Simulation summary

formula; system; method; remark; result
N at the coincidence interface of Rh(111) with β-Si3N4(0001); one solute atom per 1.56 nm², matched at 25:3 surface cells, rotated by 30°, Si3N4 strained by 2% and 2%; RPBE; "the same calculation in r2SCAN missed its lab check; an idealized interface, with no sites tried inside the Si3N4; includes a transfer of charge that parted faces wouldn't have"; ΔW_sep per solute atom (Rice-Wang), solute on the Si₃N₄ fracture surface, negative for embrittlement 0.71 eV
P substituting for Al at the Σ3 (112)[1-10] symmetric tilt grain boundary in CsCl-type IrAl; one solute atom per 0.88 nm²; RPBE; not checked against measurements; Rice-Wang strengthening energy per solute atom (positive = strengthening, negative = embrittling), solute in its most stable site on either fracture surface -2.10 eV
Co at the Rh(111)/TiN(111) coincidence interface with N-terminated TiN; area per solute 1.00 nm², supercell with 16:13 surface cells, rotation angle 13.9°, in-plane strains in TiN of -0.4% and -0.4%; DFT-r2SCAN; "this method missed its lab check; an idealized interface, with no sites tried inside the TiN; the host has moments that may be an artifact"; "ΔW_sep per solute atom (Rice-Wang), solute on the TiN fracture surface, negative for embrittlement -0.36 eV; change in work of separation per unit area, solute on the TiN fracture surface -0.06 J/m²"
B at the Σ9 (114)[1-10] symmetric tilt grain boundary in fcc Rh; one solute atom per 1.23 nm²; DFT-r2SCAN; "only its sign was checked against measurements; the fracture surfaces are metastable; the host has moments that may be an artifact"; "Rice-Wang strengthening energy per solute atom (positive = strengthening, negative = embrittling), solute in its most stable site on either fracture surface -0.63 eV; change in work of separation per unit area (solute at its most stable site on either fracture surface) -0.08 J/m²"
substitutional S on Si sites at the Σ11 (113)[11̄0] symmetric tilt grain boundary of fluorite-type NiSi₂; 0.72 nm² per solute atom; DFT-PBEsol; not checked against measurements; free-surface minus interface segregation energy per solute atom (Rice-Wang, negative = embrittling), with the solute at its as-cleaved surface site -0.31 eV
H_i at the Al₃Sc(111)/TiN(111) CSL interface (Ti-terminated TiN); area per solute 0.87 nm², supercell with 1:4 surface cells, rotation angle 0°, in-plane strains in TiN of -3.4% and -3.4%; DFT-PBEsol; "the same calculation in r2SCAN missed its lab check; an idealized interface, with no sites tried inside the TiN; the conductor would break within itself first"; ΔW_sep per solute atom (Rice-Wang), solute on the Al₃Sc fracture surface, negative for embrittlement 0.20 eV
N at the coincidence interface of Mo(110) with N-terminated WC-type TaN(0001); area per solute 1.05 nm², supercell with 15:14 surface cells, rotation angle 0.4°, in-plane strains in TaN of 1.4% and -0.7%; DFT-PBEsol; "the same calculation in r2SCAN missed its lab check; an idealized interface, with no sites tried inside the TaN; the fracture surfaces are metastable"; Rice-Wang change in work of separation per solute atom, solute on the Mo fracture surface (negative if embrittling) -0.45 eV
O at the Σ13 (510) symmetric tilt grain boundary about [001] in fcc Cu; 0.98 nm² per solute atom; DFT-r2SCAN; only its sign was checked against measurements; "free-surface minus interface segregation energy per solute atom (Rice-Wang, negative = embrittling), with the solute at its as-cleaved surface site -0.88 eV; Δ(2γ_int), solute left at its as-cleaved site -0.14 J/m²"
bcc Mo Σ5 (210)[001] symmetrical tilt grain boundary with Pd impurity; 0.89 nm² per solute atom; DFT-PBEsol; only its sign in r2SCAN was checked against measurements; free-surface minus interface segregation energy per solute atom (Rice-Wang, negative = embrittling), with the solute at its as-cleaved surface site -0.14 eV
interstitial C at the metastable form of the coincidence interface of Si-terminated NiSi2(111) with N-terminated TiN(111); area per solute 0.88 nm², supercell with 7:12 surface cells, rotation angle 10.9°, in-plane strains in TiN of -2.8% and -2.8%; RPBE; "the same calculation in r2SCAN missed its lab check; an idealized interface, with no sites tried inside the TiN; the clean interface may be only metastable; the conductor would break within itself first; the fracture surfaces are metastable"; ΔW_sep per solute atom (Rice-Wang), solute on the NiSi₂ fracture surface, negative for embrittlement 0.36 eV
interstitial C at the coincidence interface of tetragonal MoSi2(110) with N-terminated wurtzite AlN(000-1); area per solute 0.71 nm², supercell with 4:9 surface cells, rotation angle 0.1°, in-plane strains in AlN of -2.8% and -3.1%; DFT-r2SCAN; "this method missed its lab check; an idealized interface, with no sites tried inside the AlN; the fracture surfaces are metastable; the conductor would break within itself first; includes a transfer of charge that parted faces wouldn't have"; "ΔW_sep per solute atom (Rice-Wang), solute on the AlN fracture surface, negative for embrittlement -2.41 eV; change in work of separation per unit area, solute on the AlN fracture surface -0.55 J/m²"
Si occupying a Sc site at the coincidence-site-lattice Σ3 (112)[11̄0] symmetric tilt boundary in L1_2 Al₃Sc; 1.64 nm² per solute atom; DFT-r2SCAN; "not checked against measurements; the host has moments that may be an artifact; the cut leaves faces that lie above the crystal's plain ones"; "Rice-Wang strengthening energy per solute atom (positive = strengthening, negative = embrittling), solute in its most stable site on either fracture surface -1.04 eV; change in work of separation per unit area (solute at its most stable site on either fracture surface) -0.10 J/m²; ΔE_seg,surf vs substitutional site in bulk Al₃Sc, most stable site on either fracture surface, negative if bound -3.22 eV"